Simulation summary

| compound | symmetry | functional | mean distance d_avg of the 2 nearest atoms from the Sn site [Å] |
|---|---|---|---|
| SrSn2 | C2/m | DFT (PBEsol) | 2.904 |
| Sn4H8N2S2 | C2/c | r2SCAN+rVV10 | 1.711 |
| Cs4MgCdSn2 | C2/m | r2SCAN meta-GGA | 2.779 |